[DFT (r2SCAN)] NiAgCu2In2(11-20) surface in P3m1, no. 156, slab thickness = 6.6 Å (remark: doubtful): DOS near E_F (about ±0.2 eV) = 0.437 states/eV per atom
[DFT (LDA)] MgCuZn2Se4(100) surface in I-42m, no. 121, slab thickness = 14.0 Å: DOS near E_F (about ±0.2 eV) = 0.348 states/eV per atom
[vdW-DF-cx] Zr2CoGe in P21/m, no. 11: DOS near E_F (about ±0.2 eV) = 0.972 states/eV per atom
[vdW-DF] Ir2Rh(0001) surface in P-3m1, no. 164, slab thickness = 13.2 Å: DOS near E_F (about ±0.2 eV) = 1.413 states/eV per atom
[HSEsol] Ti4SbN2S(11-20) surface in P-6m2, no. 187, slab thickness = 7.9 Å: DOS near E_F (about ±0.2 eV) = 0.332 states/eV per atom
[hybrid DFT (HSE06)] Ba2Cu4Zn5 in C2/m, (100) surface, 15.3 Å film: DOS near E_F (about ±0.2 eV) = 0.407 states/eV per atom
[DFT (LDA)] BaMgAg in I4/mmm, (100) surface, 9.4 Å film (remark: doubtful): DOS near E_F (about ±0.2 eV) = 0.663 states/eV per atom
[rev-vdW-DF2] W5As4(110) surface in I4/m, no. 87, slab thickness = 13.6 Å: DOS near E_F (about ±0.2 eV) = 0.589 states/eV per atom
[HSE12s] BaCaNi4Ge2(11-20) surface in P-6m2, no. 187, slab thickness = 8.1 Å (remark: doubtful): DOS near E_F (about ±0.2 eV) = 0.516 states/eV per atom
[DFT (LDA)] Ti6CN3 in P21/m, (001) surface, 8.3 Å film: DOS near E_F (about ±0.2 eV) = 0.635 states/eV per atom
[r²SCAN+SOC] YRh2Sn(100) surface in I4/mmm, no. 139, slab thickness = 6.7 Å (remark: doubtful): DOS near E_F (about ±0.2 eV) = 0.612 states/eV per atom
[DFT (r2SCAN)] NbCu2(10-10) surface in P63/mmc, no. 194, slab thickness = 12.5 Å: DOS near E_F (about ±0.2 eV) = 1.033 states/eV per atom
[DFT (PBEsol)] Sc2CuGe2(010) surface in C2/m, no. 12, slab thickness = 8.1 Å: DOS near E_F (about ±0.2 eV) = 0.790 states/eV per atom
[BEEF-vdW] NbSn3S8 in C2/m, sheet, 1 layer: DOS near E_F (about ±0.2 eV) = 0.179 states/eV per atom
[WC] BaPdZnAl(11-20) surface in R3m, no. 160, slab thickness = 4.4 Å: DOS near E_F (about ±0.2 eV) = 0.739 states/eV per atom
[hybrid DFT (HSE06)] Co3Al4(0001) surface in R-3m, no. 166, slab thickness = 6.4 Å: DOS near E_F (about ±0.2 eV) = 0.510 states/eV per atom
[DFT (PBEsol)] V4NiGa(100) surface in Cmmm, no. 65, slab thickness = 7.8 Å: DOS near E_F (about ±0.2 eV) = 1.053 states/eV per atom
[hybrid DFT (HSE06)] Al2PAs(11-20) surface in R-3m, no. 166, slab thickness = 9.0 Å: DOS near E_F (about ±0.2 eV) = 0.092 states/eV per atom
[DFT (PBEsol)] Rb2TcCl2Br4 in I4/mmm, (101) surface, 17.5 Å film: DOS near E_F (about ±0.2 eV) = 1.317 states/eV per atom
[r²SCAN+D3(BJ)-ATM+SOC] BaAu4As2(100) surface in C2/m, no. 12, slab thickness = 4.0 Å: DOS near E_F (about ±0.2 eV) = 0.412 states/eV per atom
[rev-vdW-DF2] MgAuZn2(100) surface in I-4m2, no. 119, slab thickness = 12.2 Å: DOS near E_F (about ±0.2 eV) = 0.274 states/eV per atom
[DFT (PBEsol)] TaPd3 in Pmmn: DOS near E_F (about ±0.2 eV) = 0.521 states/eV per atom, polycrystalline shear modulus in the Voigt-Reuss-Hill approximation = 82.64 GPa, polycrystalline Young's modulus (Hill) = 222.0 GPa, isotropic Poisson ratio (VRH) = 0.343, polycrystalline P-wave velocity = 4.995 km s⁻¹, polycrystalline transverse sound velocity = 2.439 km s⁻¹
[vdW-DF-C09] In3Ga2Sn2(110) surface in C2/m, no. 12, slab thickness = 9.1 Å: DOS near E_F (about ±0.2 eV) = 0.403 states/eV per atom
[DFT (r2SCAN)] Y5SnSe4(100) surface in I4/m, no. 87, slab thickness = 9.2 Å (remark: doubtful): DOS near E_F (about ±0.2 eV) = 0.363 states/eV per atom